DFT results

a regular Si–Si bond carrying 2 additional H atoms, near the SiO<sub>2</sub>/Si-strained Si<sub>0.75</sub>Ge<sub>0.25</sub>(001) interface (at a depth of 1.6 Å in the Si<sub>0.75</sub>Ge<sub>0.25</sub> from interface 1) was studied in HSE (remark: one site in one model; one charge is only metastable; the defect moves or rebonds away from this site; includes a wider rearrangement of the stack; its depth differs with its charge; this method missed its lab check), where its ε(+1/0) − E<sub>VBM</sub>, Si<sub>0.75</sub>Ge<sub>0.25</sub> equals -0.67 eV.